DFT results

We ran r2SCAN + spin-orbit coupling on electrons as charge carriers in CaGeN2 (I-42d) and found that its thermoelectric power at 600 K and a carrier density of 1e+18 cm⁻³ is -439 μV/K, its thermoelectric power at 600 K and a carrier density of 1e+19 cm⁻³ is -246 μV/K and its thermoelectric power at 600 K and a carrier density of 1e+20 cm⁻³ is -89 μV/K.
When electrons as charge carriers in PdSeO4 (C2/c) is calculated with r2SCAN + spin-orbit coupling (remark: The undoped crystal's own electrons and holes change the coefficient by 10 μV/K or more up to 10¹⁸ per cm³ at 900 K, and the second set's often at heavier doping and lower temperature too. Those values hang on the gap, and on giving electrons and holes the same relaxation time. r2SCAN usually makes a gap too narrow. HSE06 gives these bands a gap of 3.26 eV), the thermoelectric power at 600 K and a carrier density of 1e+18 cm⁻³ is -818 μV/K, the thermoelectric power at 600 K and a carrier density of 1e+19 cm⁻³ is -620 μV/K, the thermoelectric power at 600 K and a carrier density of 1e+20 cm⁻³ is -421 μV/K and the thermoelectric power at 600 K and a carrier density of 1e+21 cm⁻³ is -225 μV/K.
When holes in Y2MgSe4 spinel is calculated with r2SCAN + spin-orbit coupling, the thermoelectric power at 600 K and a carrier density of 1e+18 cm⁻³ is 628 μV/K, the thermoelectric power at 600 K and a carrier density of 1e+19 cm⁻³ is 430 μV/K, the thermoelectric power at 600 K and a carrier density of 1e+20 cm⁻³ is 238 μV/K and the thermoelectric power at 600 K and a carrier density of 1e+21 cm⁻³ is 86 μV/K.
When electrons as charge carriers in Zr2Be17 (R-3m) is calculated with r2SCAN + spin-orbit coupling (remark: The undoped crystal's own electrons and holes change the coefficient by 10 μV/K or more up to 10²¹ per cm³ at 300 K, up to 10²¹ at 600 K and up to 10²¹ at 900 K, and the second set's often at heavier doping and lower temperature too. Those values, of which some even have their sign reversed, hang on the overlap, and on giving electrons and holes the same relaxation time), the thermoelectric power at 600 K and a carrier density of 1e+18 cm⁻³ is 4 μV/K, the thermoelectric power at 600 K and a carrier density of 1e+19 cm⁻³ is 4 μV/K, the thermoelectric power at 600 K and a carrier density of 1e+20 cm⁻³ is 3 μV/K and the thermoelectric power at 600 K and a carrier density of 1e+21 cm⁻³ is 1 μV/K.
We ran HSE06 hybrid DFT on holes in HoH3 (P-3c1) and found that its thermoelectric power at 600 K and a carrier density of 1e+18 cm⁻³ is 79 μV/K, its thermoelectric power at 600 K and a carrier density of 1e+19 cm⁻³ is 213 μV/K and its thermoelectric power at 600 K and a carrier density of 1e+20 cm⁻³ is 89 μV/K.
When electrons as charge carriers in Nb5Ga13 (Cmmm) is calculated with HSE06 + spin-orbit coupling, the thermoelectric power at 600 K and a carrier density of 1e+18 cm⁻³ is 18 μV/K, the thermoelectric power at 600 K and a carrier density of 1e+19 cm⁻³ is 18 μV/K, the thermoelectric power at 600 K and a carrier density of 1e+20 cm⁻³ is 18 μV/K and the thermoelectric power at 600 K and a carrier density of 1e+21 cm⁻³ is 18 μV/K.
When holes in Ti2Pt2GaSb (I-42d) is calculated with HSE06 + spin-orbit coupling, the thermoelectric power at 600 K and a carrier density of 1e+18 cm⁻³ is 723 μV/K, the thermoelectric power at 600 K and a carrier density of 1e+19 cm⁻³ is 525 μV/K, the thermoelectric power at 600 K and a carrier density of 1e+20 cm⁻³ is 328 μV/K and the thermoelectric power at 600 K and a carrier density of 1e+21 cm⁻³ is 143 μV/K.
We ran HSE06 + spin-orbit coupling on holes in chalcopyrite CdSnP2 (I-42d) and found that its thermoelectric power at 600 K and a carrier density of 1e+18 cm⁻³ is 594 μV/K, its thermoelectric power at 600 K and a carrier density of 1e+19 cm⁻³ is 398 μV/K, its thermoelectric power at 600 K and a carrier density of 1e+20 cm⁻³ is 221 μV/K and its thermoelectric power at 600 K and a carrier density of 1e+21 cm⁻³ is 87 μV/K.
We ran HSE06 + spin-orbit coupling on electrons as charge carriers in open-framework Si (Si24) and found that its thermoelectric power at 600 K and a carrier density of 1e+18 cm⁻³ is -589 μV/K, its thermoelectric power at 600 K and a carrier density of 1e+19 cm⁻³ is -391 μV/K, its thermoelectric power at 600 K and a carrier density of 1e+20 cm⁻³ is -197 μV/K and its thermoelectric power at 600 K and a carrier density of 1e+21 cm⁻³ is -61 μV/K.
When electrons in BaSrAs6 (Cm) is calculated with r2SCAN + spin-orbit coupling (remark: The undoped crystal's own electrons and holes change the coefficient by 10 μV/K or more up to 10²⁰ per cm³ at 300 K, up to 10²⁰ at 600 K and up to 10²⁰ at 900 K, and the second set's often at heavier doping and lower temperature too. Those values, of which some even have their sign reversed, hang on the overlap, and on giving electrons and holes the same relaxation time. r2SCAN can close a real gap. HSE06 gives these bands a gap of 0.03 eV), the thermoelectric power at 600 K and a carrier density of 1e+18 cm⁻³ is 2 μV/K, the thermoelectric power at 600 K and a carrier density of 1e+19 cm⁻³ is 0 μV/K, the thermoelectric power at 600 K and a carrier density of 1e+20 cm⁻³ is -28 μV/K and the thermoelectric power at 600 K and a carrier density of 1e+21 cm⁻³ is -70 μV/K.
We ran HSE06 + spin-orbit coupling on electrons as charge carriers in PdSeO3 (P2_1/m) and found that its thermoelectric power at 600 K and a carrier density of 1e+18 cm⁻³ is -699 μV/K, its thermoelectric power at 600 K and a carrier density of 1e+19 cm⁻³ is -501 μV/K, its thermoelectric power at 600 K and a carrier density of 1e+20 cm⁻³ is -309 μV/K and its thermoelectric power at 600 K and a carrier density of 1e+21 cm⁻³ is -151 μV/K.
When electrons as charge carriers in CsAuF4 (Immm) is calculated with HSE06 + spin-orbit coupling, the thermoelectric power at 600 K and a carrier density of 1e+18 cm⁻³ is -768 μV/K, the thermoelectric power at 600 K and a carrier density of 1e+19 cm⁻³ is -569 μV/K, the thermoelectric power at 600 K and a carrier density of 1e+20 cm⁻³ is -370 μV/K and the thermoelectric power at 600 K and a carrier density of 1e+21 cm⁻³ is -167 μV/K.
We ran HSE06 + spin-orbit coupling on holes in NbBr4 (C2/m) (remark: The holes are so heavy that they may hop rather than move in bands, which the calculation assumes) and found that its thermoelectric power at 600 K and a carrier density of 1e+18 cm⁻³ is 779 μV/K, its thermoelectric power at 600 K and a carrier density of 1e+19 cm⁻³ is 581 μV/K, its thermoelectric power at 600 K and a carrier density of 1e+20 cm⁻³ is 382 μV/K and its thermoelectric power at 600 K and a carrier density of 1e+21 cm⁻³ is 177 μV/K.
We ran r2SCAN + spin-orbit coupling on electrons in TaMnFeGe (F-43m) (remark: The undoped crystal's own electrons and holes change the coefficient by 10 μV/K or more up to 10¹⁹ per cm³ at 600 K and up to 10²⁰ at 900 K, and the second set's often at heavier doping and lower temperature too. Those values, of which some even have their sign reversed, hang on the gap, and on giving electrons and holes the same relaxation time. HSE06 gives these bands a gap of 1.21 eV) and found that its thermoelectric power at 600 K and a carrier density of 1e+18 cm⁻³ is -145 μV/K, its thermoelectric power at 600 K and a carrier density of 1e+19 cm⁻³ is -520 μV/K, its thermoelectric power at 600 K and a carrier density of 1e+20 cm⁻³ is -353 μV/K and its thermoelectric power at 600 K and a carrier density of 1e+21 cm⁻³ is -215 μV/K.
We ran HSE06 + spin-orbit coupling on electrons as charge carriers in ZrW2O8 (P-3m1) and found that its thermoelectric power at 600 K and a carrier density of 1e+18 cm⁻³ is -634 μV/K, its thermoelectric power at 600 K and a carrier density of 1e+19 cm⁻³ is -436 μV/K, its thermoelectric power at 600 K and a carrier density of 1e+20 cm⁻³ is -250 μV/K and its thermoelectric power at 600 K and a carrier density of 1e+21 cm⁻³ is -106 μV/K.
When electrons in Ag3PO4 (P-43n) is calculated with HSE06 + spin-orbit coupling, the thermoelectric power at 600 K and a carrier density of 1e+18 cm⁻³ is -472 μV/K, the thermoelectric power at 600 K and a carrier density of 1e+19 cm⁻³ is -277 μV/K and the thermoelectric power at 600 K and a carrier density of 1e+20 cm⁻³ is -109 μV/K.